Simulation summary

compound  system  functional  remark  result
H/Si(110) at a coverage of one H on every top-layer Si atom  etch step (*Si)(*SiH)2SiH + H2(g) → (*Si)(*SiH)SiH2 + *SiH2 (H2 breaking the Si-Si chain bond), 1.25 nm² cell  RPBE//r²SCAN+rVV10  r2SCAN+rVV10 missed its lab check on barriers  energy barrier from the adsorbed reactants to the transition state 3.02 eV; transition state energy ETS referenced to the free reactants 3.04 eV; reverse barrier 1.89 eV
bare bixbyite In2O3(111)  reaction SiMe3(NMe2) → SiMe3* + NMe2* (dissociative adsorption), 1.78 nm² cell  RPBE//r²SCAN+rVV10  r2SCAN+rVV10 missed its lab check on barriers  activation barrier from the adsorbed state 0.92 eV; relative energy of the transition state (zero = separated reactants) 1.27 eV; reverse barrier 1.47 eV; maximum uphill energy along the reaction pathway, from any state to any later one 1.27 eV
bare TiN(100) surface  reaction Si2Cl6 → SiCl3* + SiCl3* (dissociative adsorption; SiCl3 = trichlorosilyl), 1.16 nm² cell  rev-vdW-DF2//r²SCAN+rVV10  r2SCAN+rVV10 missed its lab check on barriers  activation barrier from the adsorbed state 0.51 eV; relative energy of the transition state (zero = separated reactants) -2.32 eV; reverse barrier 0.38 eV
a-SiO2 with a surface OH coverage of 4.1 per nm²  reaction C8H11O2Si* + H2 → C8H12O2Si + H* at a full inhibitor layer of trimethoxy(phenyl)silane (bound by SiPh(OMe)3 + H* → SiC8H11O2* + CH4O; 2.1 per nm²), 1.45 nm² cell  optB88-vdW//r²SCAN+rVV10  r2SCAN+rVV10 missed its lab check on layers' densities and losses; one patch of a glass that a learned potential made; the slab has a lower form  Ea from the adsorbed state 2.65 eV; ΔETS (vs. separated reactants) 2.59 eV; adsorbed-product state energy with respect to the isolated reactants 1.15 eV; E(separated products) − E(separated reactants) 2.15 eV; energy cost of desorbing the volatile by-product 1.01 eV
GaN(10-10) with Ga-NH2 and N-H surface groups, one on each top Ga and N atom  reaction N-H* + Hf(NMe2)4 → N-Hf(NMe2)3* + HNMe2 (first ligand exchange), 0.99 nm² cell  HSE06-D3(BJ)//r²SCAN+rVV10  r2SCAN+rVV10 missed its lab check on barriers  activation barrier from the adsorbed state 0.65 eV; relative energy of the transition state (zero = separated reactants) -0.58 eV; reverse activation barrier measured from the adsorbed final state 0.55 eV; maximum uphill energy along the full pathway through desorption, from any state to any later one 0.65 eV
Si0.5Ge0.5(100) with Si–OH and Ge–H on every dimer, alternating between the two sides of the row  etch step (*Ge)(*GeH)(*Si)Si(OH) + H2O(g) + H2O(g) → (*Ge)(*GeH)Si(OH)2 + *SiH + H2O(g) (H2O breaking the Si-Si back bond, with a second H2O as the proton's relay), at the Si that starts bonded to O at 1.66, Si at 2.36, Ge at 2.40 and Ge at 2.47 Å, whose 2.36 Å bond breaks, 1.22 nm² cell  HSE06-D3(BJ)//r²SCAN+rVV10 with a ωB97M-V cluster correction  r2SCAN+rVV10 missed its lab check on barriers; one random arrangement of the alloy  energy barrier from the adsorbed reactants to the transition state 1.86 eV; transition state energy ETS referenced to the free reactants 0.61 eV; E(TS) − E(adsorbed products) 1.74 eV
amorphous Si3N4 surface with 4.3 NH2 nm⁻² and 4.3 NH nm⁻²  reaction C5H7O2* + H2 → Hacac + H* at a full inhibitor layer of acetylacetone (enol) (bound by Hacac + NH2* → C5H7O2* + NH3; 3.4 per nm²), 1.16 nm² cell  ωB97M-V//r²SCAN+rVV10  r2SCAN+rVV10 missed its lab check on layers' densities and losses; a higher saddle may lie on the way; its edge-sharing tetrahedra may be unusually reactive; one patch of a glass that a learned potential made; the slab has a lower form  Ea from the adsorbed state 2.31 eV; ΔETS (vs. separated reactants) 2.22 eV
hydroxylated (0001) surface of α-Al2O3 with a bridging OH density of 15.3 nm⁻²  reaction O-H* + SiH2I2 → O-SiH2I* + HI (first ligand exchange), 1.37 nm² cell  RPBE//r²SCAN+rVV10  r2SCAN+rVV10 missed its lab check on barriers; the saddle covers only part of the step  ΔE‡ (from an intermediate) 0.23 eV; relative energy of the transition state (zero = separated reactants) 0.57 eV; maximum uphill energy along the full pathway through desorption, from any state to any later one 0.71 eV
amorphous Ta2O5 with 4.7 OH per nm²  reaction C5H7O2* + H2 → Hacac + H* at a full inhibitor layer of acetylacetone (enol) (bound by Hacac + OH* → C5H7O2* + H2O; 3.1 per nm²), 1.27 nm² cell  rev-vdW-DF2//r²SCAN+rVV10  r2SCAN+rVV10 missed its lab check on layers' densities and losses; one patch of a glass that a learned potential made; the slab has a lower form  Ea from the adsorbed state 1.19 eV; ΔETS (vs. separated reactants) 1.09 eV; adsorbed-product state energy with respect to the isolated reactants 1.09 eV; E(separated products) − E(separated reactants) 1.95 eV; energy cost of desorbing the volatile by-product 0.87 eV
a-InGaZnO4 with a surface OH coverage of 6.9 per nm²  reaction O-H* + MoO2Cl2 → O-MoOCl2(OH)*, 1.16 nm² cell  optB88-vdW//r²SCAN+rVV10  r2SCAN+rVV10 missed its lab check on barriers; a lower path may exist; one patch of a glass that a learned potential made; the adsorbed molecule has a nearly broken bond; the slab has a lower form  Ea from the adsorbed state 0.76 eV
bare C54-TiSi2(001) slab  reaction BuPO3H2 → O2P(OH)Bu* + H* (by O-H scission; BuPO3H2 = butylphosphonic acid), 1.57 nm² cell  r²SCAN+rVV10  this method missed its lab check on barriers; the slab has a lower form  Ea from the adsorbed state 0.52 eV; ΔETS (vs. separated reactants) -1.91 eV
clean Si(001)-2×1 at an in-plane strain of −3.0%  reaction Te (adatom) + Si (top layer) → Te (top layer) + Si (adatom) (an adatom's exchange into the top layer), 2.22 nm² cell  rev-vdW-DF2//r²SCAN+rVV10  not checked against measurements  Ea 1.52 eV; reverse barrier 0.72 eV
bare Cu(100)  etch step XeF2(g) → F (on 2 Cu) + XeF (on 2 Cu) (XeF2 breaking its Xe-F bond), 1.01 nm² cell  r²SCAN+rVV10  not checked against measurements; no saddle was found  activation energy from the initial state 0.00 eV
hydrogenated amorphous silicon nitride (SiN:H) with 20% H (modelled as Si44N62H26)  reaction Si-N + NH3 → Si-NH2 + H-N of one molecule with one Si-N bond, at the bond with the lowest transition state found  r²SCAN on r²SCAN+rVV10 geometries  barely checked against measurements; the glass is a bond-switching model; probably about 0.2 eV too low, to judge by coupled cluster on molecules  activation energy relative to the molecule's lowest-energy state next to the bond 0.65 eV
amorphous Si:H at 10 at.% H concentration (cell composition H12Si108)  reaction Si-H + HF → Si-F + H2 of one molecule with one Si-H bond, at one 1.5 Å bond picked for a low product, with the attacked Si bonded to 1 H and 3 Si, and the leaving H to 1 Si  PBE0-D3(BJ) on r²SCAN+rVV10 geometries  barely checked against measurements; a learned potential made the glass; probably about 0.2 eV too low, to judge by coupled cluster on molecules  activation energy relative to the molecule's lowest-energy state next to the bond 1.60 eV
W(110) with 3.5 F per nm² on its terrace  etch step *WF4 + *F → WF5(g) (the W is an adatom, and takes F from the terrace), 1.13 nm² cell  RPBE//r²SCAN+rVV10  not checked against measurements; the reference surface isn't in its lowest form; the surface rearranged as it relaxed  Ea 0.84 eV; Ea,rev (from an intermediate) 0.20 eV
H-covered GaN(0001), with one Al atom in the nearest like top site that isn't bonded to the site  reaction H* + H* → H2(g) (recombinative desorption) at two neighbouring top atoms (Ga-H and Ga-H), H on three top atoms in four, 1.05 nm² cell  HSE06-D3(BJ)//r²SCAN+rVV10  r2SCAN+rVV10 missed its lab check on barriers  Ea 2.67 eV; reverse activation barrier measured from the adsorbed final state 0.36 eV
unpassivated Mo(110) surface  reaction C5H5* + H* → CpH (ligand's removal by adsorbed hydrogen; following CpH → C5H5* + H*), 1.12 nm² cell  rev-vdW-DF2//r²SCAN+rVV10  not checked against measurements  Ea 0.94 eV; reverse activation barrier measured from the adsorbed final state 0.18 eV; maximum uphill energy along the full pathway through desorption, from any state to any later one 3.22 eV
monoclinic HfO2(-111) after chlorination, carrying 2.3 terminal Cl/nm² and 6.9 bridging Cl/nm²  etch step *HfCl2 + *O + HF(g) + H2O(g) → *HfCl2-F + *O-H + H2O(g) (HF splitting its H-F bond over HfCl2 and O, with H2O as the proton's relay), at a site where one Hf atom starts bonded to O at 1.98, O at 2.03, O at 2.06, O at 2.17, O at 2.31, Cl at 2.42, Cl at 2.73 Å, 1.31 nm² cell  rev-vdW-DF2//r²SCAN+rVV10  not checked against measurements; a barrierless path may exist; a higher saddle may lie on the way; includes the strain of a crowded layer  intrinsic activation energy (relative to the adsorbed reactant) 1.23 eV; apparent activation barrier relative to the separated reactants 0.44 eV; reverse reaction barrier with the products still adsorbed 0.03 eV
otherwise hydrogen-covered (0001) face of 4H-SiC with bilayer steps  reaction NH3(g) → NH2* + H* (dissociative adsorption; NH2 goes to the Si atom and H to the C atom) at an atom of a step's edge and a top atom bonded to it (bare C and bare Si), 2.62 nm² cell  HSE06-D3(BJ)//r²SCAN+rVV10  r2SCAN+rVV10 missed its lab check on barriers  activation barrier from the adsorbed state 0.74 eV; relative energy of the transition state (zero = separated reactants) -1.16 eV; reverse barrier 2.40 eV
otherwise clean Si0.75Ge0.25(001)-2×1, strained to the lattice of Si (−1.0%)  reaction H* + H* → H2(g) (recombinative desorption) at neighbouring atoms of two dimers in one row (Si-H and Ge-H), 2.36 nm² cell  RPBE//r²SCAN+rVV10  r2SCAN+rVV10 missed its lab check on barriers; one random arrangement of the alloy  Ea 1.45 eV; reverse activation barrier measured from the adsorbed final state 0.61 eV
Br-terminated Ge(100)-(2×1), one Br per dimer atom  etch step (*Ge)2(*GeBr)GeBr → the surface without it + GeBr2(g) (GeBr2 leaving, with its neighbour's Br), 1.28 nm² cell  HSE06-D3(BJ)//r²SCAN+rVV10  r2SCAN+rVV10 missed its lab check on barriers; for the first to leave a perfect terrace  Ea 3.22 eV; reverse reaction barrier with the products still adsorbed 0.17 eV; effective activation energy Ea,eff (largest uphill climb from any state to a later one, desorption included) 4.12 eV
clean Si0.25Ge0.75(001)-2×1, strained to the lattice of Si (−3.0%)  reaction Si2H6(g) → Si2H5* + H* (dissociative adsorption) at the two atoms of one dimer (bare Si and bare Si), 2.36 nm² cell  rev-vdW-DF2//r²SCAN+rVV10  r2SCAN+rVV10 missed its lab check on barriers; one random arrangement of the alloy  activation barrier from the adsorbed state 0.34 eV; relative energy of the transition state (zero = separated reactants) -0.21 eV; reverse barrier 1.96 eV; maximum uphill energy along the reaction pathway, from any state to any later one 0.34 eV
hydroxylated h-La2O3(0001) with 10.0 OH/nm²  reaction O-H* + SiMe3(NMe2) → O-SiMe3* + HNMe2 (first ligand exchange), 1.20 nm² cell  r²SCAN+rVV10  this method missed its lab check on barriers; a higher saddle may lie on the way  activation barrier from the adsorbed state 1.01 eV; relative energy of the transition state (zero = separated reactants) 0.22 eV; reverse activation barrier measured from the adsorbed final state 2.01 eV; maximum uphill energy along the full pathway through desorption, from any state to any later one 1.01 eV
H-covered silicon (001) surface with 2×1 periodicity, apart from the reaction site, containing one P atom in the nearest like top-layer site not bonded to the reaction site  reaction Si2H6(g) → SiH3* + SiH3* (dissociative adsorption) at the two atoms of one dimer (bare Si and bare Si), no H on P, 2.36 nm² cell  r²SCAN+rVV10  this method missed its lab check on barriers  activation barrier from the adsorbed state 0.52 eV; relative energy of the transition state (zero = separated reactants) 0.05 eV; reverse barrier 2.75 eV; maximum uphill energy along the reaction pathway, from any state to any later one 0.52 eV
organosilicate glass (SiCOH) with CH2 as a quarter of its bridges (modelled as Si32C16O48H32)  reaction Si-C + H2 → Si-H + H-C of one molecule with one Si-C bond, at the bond with the lowest transition state found  rev-vdW-DF2 on r²SCAN+rVV10 geometries  barely checked against measurements; the glass is a bond-switching model; probably about 0.2 eV too low, to judge by coupled cluster on molecules  activation energy relative to the molecule's lowest-energy state next to the bond 2.57 eV
clean anatase TiO2(101) surface  reaction MoO2Cl* → MoO2* + Cl* (further dissociation; following MoO2Cl2 → MoO2Cl* + Cl*; the grafted Mo is bonded to two O of the surface), 1.16 nm² cell  r²SCAN+rVV10  not checked against measurements  Ea 0.93 eV; reverse barrier 0.93 eV
clean (0001) facet of Ru  reaction Hhfac → hfac* + H* (by O-H scission; Hhfac = hexafluoroacetylacetone (enol)), 1.01 nm² cell  RPBE//r²SCAN+rVV10  r2SCAN+rVV10 missed its lab check on barriers  Ea from the adsorbed state 0.80 eV; ΔETS (vs. separated reactants) 0.80 eV
otherwise bare β2(2×4)-reconstructed GaAs(001) surface  reaction AsH3(g) + CH3* → AsH2* + CH4(g) (exchange with a surface group; the molecule's H atom bonds to the surface group's C atom, and the rest of the molecule stays on the surface) at a surface Ga atom at the trench's edge, a neighbouring As bears H, 2.55 nm² cell  rev-vdW-DF2//r²SCAN+rVV10  not checked against measurements  activation barrier from the adsorbed state 1.31 eV; relative energy of the transition state (zero = separated reactants) 0.83 eV; reverse activation barrier measured from the adsorbed final state 1.34 eV
Al(111) with 3.6×10¹⁴ cm⁻² I adsorbed on the terrace  etch step *AlI2 + *I → AlI3(g) (the Al is an adatom, and takes I from the terrace), 1.10 nm² cell  RPBE//r²SCAN+rVV10  not checked against measurements; another form of the site takes a further ligand with no barrier  Ea 0.00 eV; reverse reaction barrier with the products still adsorbed 0.25 eV; effective activation energy Ea,eff (largest uphill climb from any state to a later one, desorption included) 0.21 eV
otherwise clean AlN(11-20)  reaction OH* → O* + H* (decomposition of an adsorbed fragment; the group's H moves to a surface N atom that is three or more bonds from its site, and its O atom bonds to a surface Al atom that is two bonds from its site) at two bonded surface atoms (Al-OH and N-H), 1.07 nm² cell  rev-vdW-DF2//r²SCAN+rVV10  r2SCAN+rVV10 missed its lab check on barriers  Ea 1.26 eV; reverse barrier 0.13 eV
fluorinated monoclinic ZrO2(-111), with 18.0 F per nm²  etch step *ZrF4 + *O + HF(g) + H2O(g) → *ZrF4-F + *O-H + H2O(g) (HF splitting its H-F bond over ZrF4 and O, with H2O as the proton's relay), at a site with one Zr that starts bonded to O at 1.97, O at 1.99, O at 2.24, F at 2.02, F at 2.07, F at 2.16 and F at 2.36 Å, 1.33 nm² cell  rev-vdW-DF2//r²SCAN+rVV10  not checked against measurements; a barrierless path may exist; a better way to the gas may need less; a higher saddle may lie on the way; no saddle was found; the surface is metastable, as it has a lower form  activation energy relative to the start of the reaction path 2.24 eV